## Ba<sub>3</sub>PdSn<sub>2</sub>O<sub>9</sub> (space group P-3m1)
r2SCAN shifted to the HSE06 gap results
ordinary refractive index at 589 nm: 2.71
real part of the refractive index for E ∥ c at 589 nm: 2.73

## ZrRhGa<sub>5</sub> (space group P4/mmm)
r2SCAN meta-GGA results
average QTAIM atomic volume of Zr: 14.8 Å3
average QTAIM atomic volume of Rh: 18.9 Å3
average QTAIM atomic volume of Ga: 16.8 Å3